Q: What does r²SCAN give for NaCu3Se2 [C2/m] (temperature: 300, doping: 18)?
A: The electron complexity factor at n = 10¹⁸ cm⁻³ and T = 300 K is 0.90, the thermoelectric power factor (PF) anisotropy ratio, best/worst axis, with electron doping optimized for the best axis (T = 300 K) is 4.7, the Nv*K* (p = 10¹⁸ cm⁻³, T = 300 K) is 4.1, the peak σS² along the most favourable axis relative to σS² along the least favourable axis at equal p-type doping (300 K) is 18.3 and the two-signed Seebeck coefficient at 300 K is 0 μV/K.